First-principles data

With OFR2, we obtain for SnSr<sub>3</sub>Ba<sub>3</sub>GeO<sub>2</sub> in R-3m, No. 166 a cell volume per atom of 28.3 Å³ per atom.